Relaxed structures from a DFT study of these cases:
- an O vacancy with added N near the interface of amorphous SiO2 on β-Ga2O3(-201)
- an O vacancy near the interface of amorphous SiO2 on β-Ga2O3(-201)

They can include metastable forms and reference structures, such as a clean host or a free molecule. Learned potentials proposed many of the starting structures, and made any amorphous part.

A periodic cell (Ga60NO155Si33, charge +3, net moment 2 μB), relaxed in HSE06:
249
Lattice="10.5862 0 0 0.3246 10.5813 0 0 0 27.0751" pbc="T T T"
Ga 8.004 0.617 0.34
Ga 4.115 6.843 0.284
Ga 10.273 2.925 0.621
Ga 1.76 4.796 0.673
O 9.778 1.15 0.84
O 3.508 5.199 0.877
O 5.824 7.2 0.919
O 8.061 9.432 0.915
O 8.976 6.548 1.046
O 1.427 3.068 1.128
O 2.069 0.35 1.205
Ga 6.39 8.864 1.285
O 10.77 8.901 1.274
O 6.967 1.656 1.417
O 3.064 8.021 1.389
O 4.124 2.414 1.487
O 6.299 4.512 1.484
O 5.156 10.136 1.53
O 9.1 3.871 1.617
O 0.862 5.99 1.73
Ga 0.16 0.12 2.248
Ga 4.559 4.124 2.208
Ga 5.332 1.245 2.305
Ga 7.45 3.26 2.276
Ga 6.586 6.143 2.337
Ga 9.042 8.506 2.281
Ga 2.48 2.131 2.391
Ga 1.498 7.586 2.397
Ga 3.531 9.642 2.379
Ga 9.703 5.499 2.516
O 7.2 8.05 2.987
O 0.79 1.558 3.311
O 1.722 9.348 3.327
O 9.54 10.099 3.27
O 2.986 3.71 3.417
O 5.095 5.72 3.422
O 10.043 7.33 3.427
O 3.481 0.775 3.454
O 5.791 2.901 3.454
O 7.97 5.384 3.457
O 6.348 0.165 3.674
O 8.511 2.338 3.696
O 4.516 8.609 3.721
O 10.702 4.45 3.782
O 2.311 6.612 3.828
Ga 8.035 0.646 4.135
Ga 10.227 2.733 4.143
Ga 1.847 4.878 4.187
Ga 4.048 6.925 4.247
Ga 6.192 9.094 4.234
Ga 5.625 3.1 5.241
Ga 1.59 9.443 5.193
Ga 3.454 0.956 5.272
Ga 7.802 5.262 5.272
Ga 9.986 7.345 5.271
O 5.104 1.453 5.928
O 7.286 3.613 5.9
O 9.465 5.709 5.943
O 1.051 7.83 5.917
O 3.229 9.893 5.909
O 0.103 0.044 6.028
O 7.91 0.738 6.046
O 2.316 2.142 6.125
O 10.12 2.849 6.054
O 4.492 4.27 6.104
O 1.717 4.965 6.086
O 6.638 6.438 6.085
O 3.896 7.073 6.13
O 8.801 8.521 6.064
O 6.064 9.197 6.095
Ga 0.715 1.59 7.014
Ga 8.332 2.497 7.013
Ga 9.445 10.069 7.009
Ga 6.152 0.388 7.1
Ga 2.928 3.71 7.06
Ga 10.544 4.587 7.054
Ga 5.101 5.81 7.073
Ga 2.123 6.705 7.072
Ga 7.257 7.956 7.096
Ga 4.288 8.826 7.095
O 9.515 1.252 8.032
O 1.143 3.382 8.114
O 3.325 5.442 8.1
O 0.576 6.111 8.149
O 5.505 7.618 8.132
O 7.674 9.724 8.1
O 6.832 1.91 8.2
O 8.992 3.963 8.203
O 2.757 8.23 8.185
O 4.9 10.375 8.167
O 1.657 0.557 8.378
O 3.93 2.679 8.433
O 6.103 4.788 8.39
O 8.26 6.892 8.397
O 10.444 9.025 8.367
Ga 3.367 0.998 8.833
Ga 9.984 7.314 8.829
Ga 7.813 5.183 8.892
Ga 1.569 9.428 8.856
Ga 5.64 3.097 8.954
Ga 9.279 1.481 9.81
Ga 0.954 3.597 9.925
Ga 3.215 5.502 9.913
Ga 5.378 7.753 9.948
Ga 7.572 9.9 9.93
O 0.336 1.965 10.489
O 4.805 6.121 10.545
O 9.252 10.384 10.488
O 2.654 3.896 10.615
O 7.031 8.26 10.556
O 2.042 6.728 10.674
O 9.874 7.428 10.728
O 6.123 0.51 10.765
O 3.088 0.979 10.755
O 5.597 3.337 10.842
O 7.667 5.294 10.803
O 1.539 9.484 10.829
O 10.378 4.696 10.886
O 4.305 8.967 10.906
O 8.32 2.41 11.201
Ga 4.536 0.069 11.588
Ga 1.399 0.962 11.623
Ga 2.761 8.158 11.589
Ga 10.324 9.232 11.634
Ga 0.537 6.216 11.7
Ga 8.065 7.161 11.655
Ga 5.779 5.026 11.783
Ga 8.816 4.232 11.925
Ga 6.487 2.01 12.024
Ga 3.58 2.997 12.079
O 10.542 0.278 12.609
O 6.413 6.574 12.645
O 8.811 8.753 12.627
O 4.741 1.632 12.67
Ga 9.198 1.492 12.752
O 0.782 7.847 12.833
O 1.969 2.332 12.862
O 4.23 4.58 12.88
O 1.493 5.186 12.993
O 8.959 5.986 12.957
O 3.622 7.428 13.069
O 9.73 3.171 13.242
O 6.923 3.655 13.188
O 7.611 0.776 13.253
N 5.373 9.618 13.477
Ga 0.871 3.581 13.706
Ga 3.098 5.799 13.745
Ga 5.446 7.614 13.785
Ga 8.062 9.649 14.023
Si 8.38 6.545 14.441
O 5.92 10.184 14.413
Si 0.544 7.836 14.462
O 7.406 7.91 14.543
Si 6.902 3.816 14.854
O 0.747 9.37 14.888
O 9.759 7.185 15.043
O 7.695 5.239 15.133
O 1.657 6.832 15.075
O 0.685 4.193 15.405
O 4.814 7.134 15.388
O 7.568 2.474 15.505
O 5.41 3.886 15.51
O 8.941 0.107 15.579
O 3.089 5.112 15.679
Si 1.452 5.46 15.989
Si 10.889 10.354 16.095
O 0.873 1.122 16.226
O 3.071 2.712 16.313
Si 7.92 1.19 16.422
Si 4.076 3.973 16.42
Si 4.776 7.909 16.788
O 3.774 9.203 16.813
O 6.67 0.329 16.954
Si 1.946 1.938 17.21
O 6.279 8.426 17.152
O 0.86 5.913 17.371
O 0.38 9.446 17.394
O 8.862 1.603 17.638
O 4.355 4.406 17.947
O 2.848 0.921 18.031
O 4.168 6.968 17.954
Si 6.593 9.732 18.057
O 8.093 4.016 18.153
Si 3.645 9.998 18.242
O 1.214 2.908 18.268
O 9.027 6.342 18.643
O 6.385 5.936 18.714
Si 8.429 2.601 18.847
Si 4.787 5.75 18.811
Si 10.638 6.203 18.76
O 5.175 10.04 18.814
Si 0.842 9.133 18.934
Si 7.826 5.336 19.066
O 2.428 9.371 19.112
O 7.832 9.472 19.057
O 0.607 7.593 19.299
O 7.059 2.072 19.519
Si 0.569 3.369 19.706
O 0.417 4.973 19.708
O 9.696 2.679 19.824
O 10.393 10.048 19.771
O 4.253 5.806 20.321
Si 8.876 9.724 20.294
O 7.829 4.88 20.605
Si 6.87 1.495 21.042
O 1.404 3.011 21.003
O 8.004 0.369 21.154
O 5.402 0.857 21.206
O 9.041 8.483 21.309
O 3.251 10.247 21.695
Si 4.342 5.537 21.946
Si 7.243 4.296 22.012
Si 4.079 0.771 22.137
O 7.261 2.681 22.05
O 3.491 2.252 22.192
O 5.687 4.675 22.159
Si 2.291 3.297 22.326
O 2.976 4.756 22.335
O 0.84 8.757 22.504
Si 9.789 8.598 22.757
Si 2.119 9.74 22.804
O 4.478 6.831 22.91
O 8.223 4.874 23.143
O 1.15 0.544 23.295
O 9.241 9.936 23.502
O 4.548 0.437 23.641
O 9.306 7.281 23.558
O 1.391 3.067 23.674
O 3.025 9.155 24.002
Si 8.236 6.175 24.106
O 6.707 6.614 24.226
Si 0.866 1.694 24.362
Si 5.192 7.136 24.367
Si 4.368 9.855 24.62
O 9.874 1.575 24.7
O 5.476 8.713 24.675
Si 8.955 0.218 24.863
O 7.641 0.705 25.638
O 8.686 5.768 25.592
O 4.271 6.611 25.574
O 1.608 1.425 25.799
O 9.9 9.72 25.93
O 4.045 10.479 26.086
O 10.789 7.238 26.304
O 1.784 9.37 26.335
Si 2.229 0.176 26.636
O 10.701 4.655 26.721
Si 9.756 6.047 26.738
Si 0.348 8.787 26.685

A periodic cell (Ga60NO155Si33, charge +2, net moment 1 μB), relaxed in HSE06:
249
Lattice="10.5862 0 0 0.3246 10.5813 0 0 0 27.0751" pbc="T T T"
Ga 7.995 0.608 0.348
Ga 4.104 6.838 0.288
Ga 10.261 2.914 0.63
Ga 1.751 4.784 0.679
O 9.771 1.137 0.841
O 3.501 5.187 0.864
O 5.815 7.19 0.918
O 8.049 9.42 0.909
O 8.971 6.547 1.046
O 1.418 3.055 1.127
O 2.064 0.341 1.211
Ga 6.38 8.853 1.3
O 10.762 8.898 1.27
O 6.951 1.648 1.413
O 3.049 8.011 1.388
O 4.113 2.399 1.489
O 6.286 4.496 1.479
O 5.143 10.124 1.534
O 9.08 3.868 1.6
O 0.845 5.986 1.715
Ga 4.548 4.109 2.211
Ga 0.148 0.105 2.257
Ga 5.321 1.232 2.317
Ga 7.439 3.248 2.282
Ga 6.573 6.127 2.336
Ga 9.034 8.488 2.276
Ga 2.47 2.116 2.398
Ga 1.488 7.571 2.406
Ga 3.522 9.629 2.394
Ga 9.692 5.486 2.52
O 7.192 8.033 2.982
O 0.782 1.543 3.312
O 1.71 9.332 3.329
O 9.528 10.081 3.266
O 2.974 3.698 3.411
O 5.078 5.702 3.412
O 10.033 7.313 3.423
O 3.472 0.761 3.461
O 5.781 2.886 3.456
O 7.956 5.362 3.45
O 6.347 0.141 3.663
O 8.511 2.313 3.679
O 4.514 8.582 3.71
O 10.7 4.423 3.762
O 2.305 6.582 3.815
Ga 8.028 0.628 4.146
Ga 10.22 2.713 4.161
Ga 1.837 4.854 4.205
Ga 6.185 9.075 4.242
Ga 4.036 6.904 4.253
Ga 5.61 3.079 5.249
Ga 1.568 9.426 5.204
Ga 3.436 0.937 5.288
Ga 7.785 5.242 5.272
Ga 9.963 7.33 5.274
O 5.096 1.426 5.915
O 7.28 3.585 5.882
O 9.456 5.681 5.918
O 1.037 7.802 5.897
O 3.218 9.863 5.893
O 0.088 0.03 6.035
O 7.901 0.722 6.044
O 8.775 8.51 6.046
O 2.294 2.127 6.123
O 10.11 2.827 6.058
O 4.47 4.243 6.107
O 1.698 4.937 6.09
O 6.614 6.423 6.057
O 3.87 7.043 6.123
O 6.046 9.177 6.09
Ga 0.706 1.569 7.043
Ga 8.316 2.478 7.025
Ga 9.423 10.051 7.021
Ga 6.129 0.369 7.112
Ga 2.913 3.678 7.087
Ga 10.522 4.567 7.064
Ga 5.083 5.79 7.075
Ga 2.098 6.68 7.078
Ga 7.235 7.936 7.093
Ga 4.262 8.804 7.101
O 9.503 1.236 8.043
O 1.124 3.36 8.127
O 3.296 5.407 8.103
O 0.546 6.096 8.134
O 5.479 7.578 8.103
O 7.652 9.706 8.098
O 6.812 1.893 8.187
O 8.972 3.952 8.184
O 2.723 8.207 8.165
O 4.881 10.351 8.15
O 10.429 8.997 8.342
O 1.667 0.528 8.383
O 3.919 2.63 8.449
O 6.097 4.759 8.361
O 8.25 6.862 8.359
Ga 9.959 7.296 8.839
Ga 3.373 0.948 8.914
Ga 7.796 5.166 8.897
Ga 1.545 9.407 8.866
Ga 5.628 3.078 8.962
Ga 9.265 1.443 9.833
Ga 3.175 5.46 9.925
Ga 5.332 7.713 9.927
Ga 7.516 9.878 9.943
Ga 0.928 3.561 9.951
O 0.336 1.915 10.486
O 4.779 6.067 10.513
O 6.996 8.208 10.497
O 9.217 10.341 10.463
O 2.637 3.845 10.623
O 1.984 6.68 10.66
O 9.838 7.403 10.722
O 6.062 0.479 10.773
O 3.072 0.909 10.817
O 5.636 3.33 10.825
O 7.665 5.281 10.789
O 4.235 8.933 10.78
O 1.482 9.441 10.814
O 10.352 4.66 10.897
O 8.325 2.389 11.201
Ga 2.738 8.13 11.52
Ga 1.381 0.924 11.648
Ga 10.261 9.2 11.649
Ga 4.513 0 11.727
Ga 0.48 6.198 11.721
Ga 8.002 7.128 11.65
Ga 5.748 4.997 11.783
Ga 8.775 4.206 11.945
Ga 6.473 1.981 12.02
Ga 3.541 2.977 12.125
O 10.517 0.24 12.608
O 6.372 6.537 12.617
O 8.685 8.748 12.568
O 4.737 1.684 12.677
Ga 9.197 1.473 12.797
O 0.7 7.842 12.839
O 1.93 2.308 12.889
O 4.197 4.572 12.88
O 1.463 5.168 12.997
O 8.956 5.976 12.951
O 3.557 7.41 13.013
O 7.599 0.796 13.23
O 6.947 3.671 13.175
O 9.717 3.156 13.266
N 5.359 9.527 13.296
Ga 0.85 3.574 13.73
Ga 3.07 5.804 13.727
Ga 5.403 7.656 13.713
Ga 7.751 9.61 13.881
O 5.958 10.199 14.261
Si 8.391 6.539 14.445
Si 0.535 7.848 14.474
O 7.386 7.84 14.535
Si 6.936 3.821 14.845
O 0.81 9.367 14.91
O 7.748 5.218 15.146
O 1.653 6.823 15.059
O 9.762 7.186 15.058
O 4.783 7.185 15.344
O 0.708 4.184 15.433
O 7.604 2.491 15.503
O 5.443 3.916 15.499
O 9.097 0.237 15.612
O 3.107 5.128 15.685
Si 1.471 5.465 15.991
Si 0.383 10.387 16.1
O 1.003 1.122 16.261
Si 8.013 1.217 16.414
O 3.138 2.744 16.366
Si 4.125 4.017 16.422
Si 4.801 7.959 16.74
O 3.82 9.27 16.811
O 6.767 0.327 16.927
O 6.315 8.439 17.116
Si 2.026 1.957 17.256
O 0.888 5.931 17.377
O 0.45 9.474 17.406
O 8.879 1.676 17.675
O 4.427 4.471 17.942
O 4.204 7.028 17.933
Si 6.663 9.739 18.013
O 2.938 0.974 18.113
O 8.08 4.085 18.167
O 1.249 2.914 18.301
Si 3.72 10.035 18.255
O 9.078 6.381 18.686
Si 4.824 5.824 18.803
O 6.422 6.038 18.765
Si 10.691 6.233 18.774
O 5.261 10.056 18.805
Si 8.423 2.67 18.859
Si 0.913 9.159 18.935
O 7.899 9.472 19.025
Si 7.852 5.401 19.09
O 2.5 9.397 19.122
O 0.678 7.619 19.309
O 7.052 2.138 19.535
Si 0.586 3.397 19.719
O 0.481 5.006 19.723
O 9.691 2.758 19.841
O 10.457 10.064 19.785
O 4.265 5.854 20.312
Si 8.925 9.748 20.266
O 7.853 4.919 20.625
Si 6.893 1.519 21.039
O 1.394 3.019 21.032
O 8.039 0.402 21.112
O 5.433 0.863 21.235
O 9.062 8.516 21.301
O 3.272 10.263 21.708
Si 4.355 5.561 21.929
Si 7.257 4.315 22.014
Si 4.099 0.789 22.147
O 7.279 2.699 22.063
O 5.697 4.695 22.147
O 3.51 2.271 22.185
Si 2.308 3.312 22.33
O 2.992 4.773 22.323
O 0.851 8.776 22.516
Si 9.796 8.625 22.753
Si 2.131 9.758 22.808
O 4.486 6.846 22.908
O 8.228 4.89 23.156
O 1.163 0.564 23.294
O 9.25 9.968 23.495
O 9.3 7.31 23.555
O 4.545 0.466 23.662
O 1.425 3.081 23.694
O 3.031 9.171 24.009
Si 8.241 6.196 24.109
O 6.709 6.627 24.233
Si 0.888 1.708 24.372
Si 5.195 7.151 24.367
Si 4.374 9.869 24.627
O 9.896 1.587 24.715
O 5.485 8.729 24.664
Si 8.97 0.232 24.867
O 7.655 0.718 25.641
O 8.694 5.787 25.592
O 4.27 6.632 25.573
O 1.629 1.424 25.804
O 9.904 9.714 25.92
O 4.053 10.472 26.101
O 10.796 7.236 26.305
O 1.784 9.372 26.334
Si 2.236 0.172 26.647
O 10.696 4.648 26.717
Si 9.762 6.047 26.744
Si 0.349 8.786 26.686

A periodic cell (Ga60NO155Si33, charge +2, net moment 1 μB), relaxed in HSE06:
249
Lattice="10.5862 0 0 0.3246 10.5813 0 0 0 27.0751" pbc="T T T"
Ga 7.993 0.612 0.341
Ga 4.104 6.838 0.295
Ga 10.259 2.921 0.63
Ga 1.75 4.788 0.682
O 9.767 1.144 0.84
O 3.498 5.191 0.877
O 5.813 7.197 0.923
O 8.047 9.426 0.907
O 1.413 3.061 1.135
O 8.975 6.562 1.054
O 2.061 0.346 1.215
Ga 6.378 8.861 1.296
O 10.763 8.905 1.27
O 6.946 1.656 1.402
O 3.046 8.016 1.388
O 4.109 2.406 1.486
O 6.285 4.506 1.479
O 5.139 10.13 1.53
O 9.077 3.877 1.598
O 0.842 5.991 1.718
Ga 4.547 4.114 2.212
Ga 0.144 0.111 2.257
Ga 5.318 1.238 2.308
Ga 7.435 3.254 2.274
Ga 6.57 6.135 2.339
Ga 9.031 8.492 2.272
Ga 2.467 2.122 2.398
Ga 1.482 7.579 2.406
Ga 3.517 9.635 2.391
Ga 9.688 5.494 2.524
O 7.189 8.043 2.983
O 0.777 1.549 3.314
O 1.705 9.34 3.33
O 9.523 10.087 3.263
O 5.777 2.896 3.449
O 2.972 3.7 3.417
O 5.076 5.71 3.414
O 10.032 7.323 3.425
O 3.468 0.768 3.456
O 7.955 5.374 3.452
O 6.342 0.152 3.657
O 8.504 2.319 3.673
O 4.51 8.592 3.707
O 10.693 4.429 3.763
O 2.3 6.591 3.814
Ga 8.023 0.634 4.145
Ga 10.212 2.719 4.157
Ga 1.832 4.862 4.197
Ga 4.032 6.915 4.248
Ga 6.18 9.087 4.237
Ga 5.601 3.1 5.24
Ga 1.558 9.443 5.204
Ga 3.427 0.955 5.279
Ga 7.78 5.258 5.273
Ga 9.959 7.345 5.274
O 5.084 1.448 5.907
O 7.272 3.601 5.877
O 9.451 5.696 5.919
O 1.031 7.818 5.898
O 3.209 9.882 5.889
O 0.068 0.047 6.019
O 7.89 0.732 6.041
O 6.609 6.45 6.044
O 8.775 8.527 6.047
O 2.285 2.139 6.124
O 10.095 2.837 6.054
O 4.463 4.272 6.093
O 1.687 4.952 6.083
O 3.862 7.066 6.117
O 6.039 9.199 6.085
Ga 0.683 1.583 7.032
Ga 8.306 2.49 7.024
Ga 9.421 10.065 7.026
Ga 6.123 0.385 7.098
Ga 2.899 3.71 7.066
Ga 10.514 4.58 7.063
Ga 5.077 5.82 7.062
Ga 2.092 6.701 7.075
Ga 7.232 7.954 7.087
Ga 4.253 8.826 7.096
O 9.477 1.244 8.052
O 1.109 3.366 8.118
O 3.285 5.435 8.097
O 0.55 6.103 8.14
O 5.471 7.605 8.096
O 7.641 9.713 8.091
O 4.864 10.385 8.14
O 6.794 1.909 8.17
O 8.963 3.968 8.177
O 2.721 8.222 8.171
O 6.099 4.798 8.336
O 10.44 9.009 8.349
O 1.635 0.527 8.352
O 3.909 2.678 8.416
O 8.253 6.882 8.355
Ga 3.33 1.002 8.826
Ga 9.965 7.308 8.837
Ga 5.622 3.118 8.916
Ga 7.797 5.187 8.894
Ga 1.552 9.413 8.903
Ga 9.243 1.423 9.854
Ga 0.901 3.558 9.941
Ga 3.14 5.501 9.917
Ga 5.302 7.729 9.92
Ga 7.521 9.834 9.934
O 0.314 1.909 10.468
O 4.759 6.082 10.502
O 6.974 8.178 10.495
O 9.211 10.311 10.455
O 2.607 3.877 10.603
O 3.006 0.996 10.727
O 1.997 6.72 10.719
O 9.856 7.396 10.717
O 6.086 0.444 10.788
O 5.684 3.365 10.766
O 7.681 5.283 10.783
O 4.218 8.96 10.769
O 10.338 4.644 10.91
O 1.5 9.479 10.861
O 8.307 2.348 11.241
Ga 4.436 0.123 11.553
Ga 1.322 0.899 11.639
Ga 7.991 7.082 11.639
Ga 2.779 8.144 11.632
Ga 0.467 6.191 11.732
Ga 10.252 9.181 11.658
Ga 5.712 4.997 11.76
Ga 6.465 2.025 11.977
Ga 8.763 4.179 11.965
Ga 3.468 2.995 12.098
O 8.649 8.707 12.514
O 10.448 0.229 12.62
O 4.729 1.753 12.577
O 6.367 6.481 12.64
Ga 9.114 1.418 12.919
O 1.893 2.281 12.875
O 4.176 4.549 12.86
O 8.989 5.966 12.949
O 0.717 7.851 12.854
O 1.429 5.127 13
O 3.607 7.34 13.084
O 6.967 3.667 13.172
O 4.491 9.907 13.242
O 7.466 0.78 13.294
O 9.681 3.112 13.297
N 5.568 9.295 13.617
Ga 7.467 9.555 13.599
Ga 0.813 3.534 13.745
Ga 3.031 5.748 13.724
Ga 5.445 7.447 13.919
Si 8.434 6.537 14.449
O 7.401 7.8 14.533
Si 0.565 7.86 14.494
Si 6.971 3.823 14.843
O 0.885 9.366 14.931
O 7.801 5.205 15.144
O 1.657 6.795 15.06
O 9.789 7.2 15.066
O 0.688 4.158 15.443
O 7.628 2.495 15.507
O 5.475 3.941 15.486
O 4.808 6.994 15.533
O 9.242 0.358 15.588
O 3.085 5.08 15.67
Si 1.458 5.438 15.993
Si 0.47 10.418 16.101
O 1.126 1.121 16.274
Si 8.083 1.216 16.394
O 3.228 2.735 16.399
Si 4.165 4.042 16.422
Si 4.833 7.915 16.835
O 3.881 9.25 16.827
O 6.85 0.266 16.85
O 6.363 8.402 17.128
Si 2.115 1.956 17.289
O 0.881 5.914 17.377
O 0.494 9.511 17.416
O 8.882 1.677 17.697
O 4.462 4.522 17.934
Si 6.736 9.72 17.985
O 4.224 7.085 18.09
O 3.026 0.979 18.152
O 8.102 4.098 18.193
O 1.313 2.909 18.32
Si 3.789 10.032 18.267
O 9.108 6.382 18.747
O 6.45 6.046 18.823
Si 10.723 6.234 18.791
O 5.343 10.059 18.788
Si 8.444 2.679 18.875
Si 4.853 5.825 18.865
Si 0.965 9.171 18.936
O 7.975 9.471 18.997
Si 7.879 5.4 19.136
O 2.554 9.406 19.125
O 0.728 7.625 19.291
O 7.073 2.152 19.557
Si 0.628 3.397 19.727
O 0.535 5.008 19.735
O 9.729 2.768 19.839
O 10.513 10.062 19.807
Si 8.973 9.744 20.26
O 4.291 5.787 20.367
O 7.867 4.898 20.665
Si 6.914 1.508 21.049
O 1.427 3.015 21.046
O 8.059 0.388 21.101
O 5.448 0.862 21.24
O 9.095 8.507 21.294
O 3.289 10.256 21.722
Si 4.379 5.528 21.985
O 7.306 2.67 22.091
Si 7.278 4.287 22.055
Si 4.121 0.777 22.162
O 3.524 2.255 22.228
O 5.72 4.664 22.217
Si 2.322 3.298 22.358
O 3.011 4.755 22.384
O 0.871 8.765 22.53
Si 9.814 8.613 22.752
Si 2.149 9.748 22.821
O 4.505 6.836 22.933
O 8.252 4.866 23.193
O 1.179 0.55 23.315
O 9.255 9.951 23.493
O 9.319 7.295 23.551
O 4.587 0.434 23.666
O 1.416 3.072 23.705
O 3.053 9.158 24.019
Si 8.258 6.19 24.119
O 6.73 6.633 24.234
Si 0.881 1.699 24.38
Si 5.212 7.14 24.392
Si 4.389 9.861 24.645
O 9.888 1.576 24.707
O 5.491 8.714 24.722
Si 8.966 0.22 24.862
O 7.65 0.706 25.634
O 8.698 5.799 25.61
O 4.286 6.601 25.587
O 1.613 1.433 25.82
O 9.903 9.711 25.921
O 4.051 10.493 26.102
O 0.223 7.238 26.312
O 1.788 9.378 26.333
Si 2.233 0.181 26.65
O 10.699 4.653 26.721
Si 0.355 8.79 26.687
Si 9.77 6.055 26.756
